DFT results

With BEEF-vdW, we obtain for Sn2PdAg5Mg4 [Cm, no. 8] a near-Fermi-level density of states (DOS, window half-width ≈ 0.4 eV) of 0.237 states/eV per atom.
Calculations on Ti3In [P4/mmm] with optB88-vdW yield a mean atomic volume of 18.1 Å3/atom.
With DFT-HSE06, we obtain for ScTiNi4Al2 [P4/mmm] a calculated E_gap of 0.00 eV.
Calculations on Ta3Ni [Pm-3n] with DFT-HSE06 (remark: without LO-TO splitting) yield a highest optical phonon frequency at Γ of 283 cm-1.
Calculations on Cs2VMnF6 [Fm-3m] with DFT-r2SCAN yield a frequency of the lowest Γ-point optical mode (negative values denote imaginary frequencies) of 85.74 cm-1.
Calculations on Sr2BaAs2 [P-3m1, no. 164] with RPA@r2SCAN (remark: doubtful: it includes the strain energy of another functional's geometry) yield a ΔHf of -1.30 eV atom⁻¹.
With DFT-r2SCAN, we obtain for Ga3InP3Sb [Pm, no. 6] (shear strain of +6.75% between the [010] and [100] directions) (remark: without LO-TO splitting) a highest optical phonon frequency at Γ of 346 cm-1.
With DFT-r2SCAN, we obtain for Sn2GaPtBa [I4mm, no. 107] a near-Fermi-level density of states (DOS, window half-width ≈ 0.2 eV) of 0.330 states/eV per atom, an unscreened plasma energy averaged over polarisation directions of 3.829 eV, an unscreened plasma energy in the basal plane of 3.635 eV, a bare c-axis plasma frequency ωp,c of 4.188 eV, a mean ρ0 × λ over crystal directions of 24.30 10⁻¹⁶ Ω m² and a ρλ perpendicular to the c-axis of 26.80 10⁻¹⁶ Ω m².
With rigid-ion Morse (force field), we obtain for BaAl2O4 [C2] (-3.6% uniaxial strain along [001], other dimensions held) (remark: doubtful) an elastic strain energy of 5.800 meV atom⁻¹ and a longitudinal stress in uniaxial tension (+) or compression (−) of -2.164 GPa.
With MS0, we obtain for Pb2Fe2OS2F2 [I4/mmm] a near-Fermi-level density of states (DOS, window half-width ≈ 0.2 eV) of 0.256 states/eV per atom, a spin polarization near the Fermi level of 16.75 % and a max. atomic spin moment ms of 3.490 Bohr magnetons.
Calculations on Co3Cu [I4/mmm] with DFT-HSE06 yield a calculated E_gap of 0.00 eV.
Calculations on ZrOsIrAl [F-43m] with DFT-PBEsol yield a ΔHf of -0.73 eV atom⁻¹.
With WC, we obtain for NbTaSrCaBa2O9 [P3m1, no. 156] (remark: doubtful: it includes the strain energy of another functional's geometry) an energy relative to the composition-weighted average of Ba3SrTaNbO9 and Ca3SrTaNbO9 in their P3m1 forms of 16.91 meV atom⁻¹.
Calculations on SrHfV2O8 [C2/m] (-1.5% uniaxial strain along [001]) with DFT-PBEsol yield a mean atomic volume of 15.2 Å3/atom.
With DFT-PBEsol, we obtain for SnCu5 [R32, no. 155] a near-Fermi-level density of states (DOS, window half-width ≈ 0.2 eV) of 0.285 states/eV per atom.
Calculations on Ni2CaAs2 [P-3m1, no. 164] with DFT-r2SCAN yield a ΔHf of -0.68 eV atom⁻¹.